[transition-state theory on r2SCAN-D4//PBE0-D3(BJ) with Lindemann falloff] gas-phase reaction AlH2(EtCp) → AlH2(CH3) + cyclo[C(CH2)CHCHCHCH] (remark: the same calculation in ωB97M-V missed its lab check on main-group rates; a bond opens before this saddle, over an unknown barrier): log10 of an upper bound on the rate constant in s⁻¹ at 300 °C, in 100 Pa of N2 = -3.5
[transition-state theory on PBE0-D3(BJ) with Lindemann falloff] the gas-phase reaction Ru(dmpd)2 → Ru(CH3C(CH2)CHC(CH2)CH2) + Hdmpd, Hdmpd: 2,4-dimethyl-1,3-pentadiene, dmpd: 2,4-dimethylpentadienyl (remark: the same calculation in ωB97M-V missed its lab check on main-group rates; the saddle lies below the separated products): log10 of an upper bound on the rate constant in s⁻¹ at 300 °C, in 100 Pa of N2 = -13.8
[a collision-limit estimate on r2SCAN-D4//PBE0-D3(BJ) with Lindemann falloff] gas-phase reaction CH3I → CH3 + I (remark: not checked against measurements): log10 of an upper bound on the rate constant in s⁻¹ at 300 °C, in 100 Pa of N2 = -7.9
[a collision-limit estimate on PBE0-D3(BJ) with Lindemann falloff] gas-phase reaction Al(N(CH3)2)2(EtCp) → Al(N(CH3)2)2 + EtCp (remark: not checked against measurements): log10 of an upper bound on the rate constant in s⁻¹ at 300 °C, in 100 Pa of N2 = -6.8
[a collision-limit estimate on r2SCAN-D4//PBE0-D3(BJ) with Lindemann falloff] gas-phase reaction AlH(N(CH3)2)2 → AlH(N(CH3)2)(CH3N) + CH3 (remark: not checked against measurements): log10 of an upper bound on the rate constant in s⁻¹ at 300 °C, in 100 Pa of N2 = -9.7
[a collision-limit estimate on ωB97M-V//PBE0-D3(BJ) with Lindemann falloff] the gas-phase reaction CH2CHCHCCCH2 → CH2CHCCCCH2 + H (remark: not checked against measurements): log10 of an upper bound on the rate constant in s⁻¹ at 300 °C, in 100 Pa of N2 = -16.4
[a collision-limit estimate on CCSD(T)//PBE0-D3(BJ) with Lindemann falloff] gas-phase reaction CHCCHCCCHCHO → CHCCHCCCH + HCO (remark: not checked against measurements): log10 of an upper bound on the rate constant in s⁻¹ at 300 °C, in 100 Pa of N2 = -10.3
[a collision-limit estimate on r2SCAN-D4//PBE0-D3(BJ) with Lindemann falloff] gas-phase reaction RuOF4 → RuOF3 + F (remark: not checked against measurements): log10 of an upper bound on the rate constant in s⁻¹ at 300 °C, in 100 Pa of N2 = -12.1
[a collision-limit estimate on PBE0-D3(BJ) with Lindemann falloff] the gas-phase reaction Al(CH3CH(CH2)CH3)F2 → Al(CH3CHCH2)F2 + CH3 (remark: not checked against measurements): log10 of an upper bound on the rate constant in s⁻¹ at 300 °C, in 100 Pa of N2 = -10.1
[a collision-limit estimate on ωB97M(2)//PBE0-D3(BJ) with Lindemann falloff] gas-phase reaction Al(Me-amd)I2 → Al(Me-amd)I + I, Me-amd: N,N'-dimethylacetamidinate (remark: not checked against measurements): log10 of an upper bound on the rate constant in s⁻¹ at 300 °C, in 100 Pa of N2 = -16.1
[a collision-limit estimate on ωB97M-V//PBE0-D3(BJ) with Lindemann falloff] gas-phase reaction Al(dmap)(CH3)2 → Al(dmap)(CH3) + CH3, dmap: 1-dimethylamino-2-propoxide (remark: not checked against measurements): log10 of an upper bound on the rate constant in s⁻¹ at 300 °C, in 100 Pa of N2 = -16.1
[a collision-limit estimate on CCSD(T)//PBE0-D3(BJ) with Lindemann falloff] gas-phase reaction RhCl(PF3)2 → RhCl(PF3) + PF3 (remark: not checked against measurements; spin-orbit coupling is treated only roughly; a ground state's spin is unsure; the products need a change of spin): log10 of an upper bound on the rate constant in s⁻¹ at 300 °C, in 100 Pa of N2 = 0.0
[a collision-limit estimate on r2SCAN-D4//PBE0-D3(BJ) with Lindemann falloff] gas-phase reaction Sc(N(CH3)2)3 → Sc(N(CH3)2)2(CH3N) + CH3 (remark: not checked against measurements): log10 of an upper bound on the rate constant in s⁻¹ at 300 °C, in 100 Pa of N2 = -7.6
[a collision-limit estimate on ωB97M(2)//PBE0-D3(BJ) with Lindemann falloff] gas-phase reaction SiO → O + Si (remark: not checked against measurements): log10 of an upper bound on the rate constant in s⁻¹ at 300 °C, in 100 Pa of N2 = -65.3
[a collision-limit estimate on ωB97M(2)//PBE0-D3(BJ) with Lindemann falloff] the gas-phase reaction Al(C2H5)2(CH3) → Al(C2H5)2 + CH3 (remark: not checked against measurements): log10 of an upper bound on the rate constant in s⁻¹ at 300 °C, in 100 Pa of N2 = -14.3
[a collision-limit estimate on r2SCAN-D4//PBE0-D3(BJ) with Lindemann falloff] gas-phase reaction CF3CHCHC(CF3)O → CF3CHCHCO + CF3 (remark: not checked against measurements): log10 of an upper bound on the rate constant in s⁻¹ at 300 °C, in 100 Pa of N2 = -5.6
[a collision-limit estimate on r2SCAN-D4//PBE0-D3(BJ) with Lindemann falloff] gas-phase reaction SiBr3CH3 → SiBr2CH3 + Br (remark: not checked against measurements): log10 of an upper bound on the rate constant in s⁻¹ at 300 °C, in 100 Pa of N2 = -16.4
[a collision-limit estimate on PBE0-D3(BJ) with Lindemann falloff] gas-phase reaction cyclo[CH(CH3)CH2CH2CH2CH2] → cyclo[C(CH3)CH2CH2CH2CH2] + H (remark: not checked against measurements): log10 of an upper bound on the rate constant in s⁻¹ at 300 °C, in 100 Pa of N2 = -16.4
[a collision-limit estimate on r2SCAN-D4//PBE0-D3(BJ) with Lindemann falloff] gas-phase reaction SiCl3OH → SiCl3O + H (remark: not checked against measurements): log10 of an upper bound on the rate constant in s⁻¹ at 300 °C, in 100 Pa of N2 = -28.2
[a collision-limit estimate on PBE0-D3(BJ) with Lindemann falloff] gas-phase reaction Cu(iPr-amd) → Cu + iPr-amd, iPr-amd: N,N'-diisopropylacetamidinate (remark: not checked against measurements): log10 of an upper bound on the rate constant in s⁻¹ at 300 °C, in 100 Pa of N2 = -5.7
[a collision-limit estimate on ωB97M-V//PBE0-D3(BJ) with Lindemann falloff] the gas-phase reaction Al(CH3CH(CH3)O)(N(CH3)2)2 → Al(CH3CH(CH3)O)(N(CH3)2) + N(CH3)2 (remark: not checked against measurements): log10 of an upper bound on the rate constant in s⁻¹ at 300 °C, in 100 Pa of N2 = -15.5
[a collision-limit estimate on ωB97M(2)//PBE0-D3(BJ) with Lindemann falloff] the gas-phase reaction WBr4 → WBr3 + Br (remark: not checked against measurements): log10 of an upper bound on the rate constant in s⁻¹ at 300 °C, in 100 Pa of N2 = -12.7
[a collision-limit estimate on CCSD(T)//PBE0-D3(BJ) with Lindemann falloff] gas-phase reaction Si(CH3)3(OC(CH3)(CHC(CH3)(O))) → Si(CH3)3(OC(CH2)(CHC(CH3)(O))) + H (remark: not checked against measurements): log10 of an upper bound on the rate constant in s⁻¹ at 300 °C, in 100 Pa of N2 = -16.9
[a collision-limit estimate on ωB97M(2)//PBE0-D3(BJ) with Lindemann falloff] gas-phase reaction TaI4 → TaI3 + I (remark: not checked against measurements): log10 of an upper bound on the rate constant in s⁻¹ at 300 °C, in 100 Pa of N2 = -11.8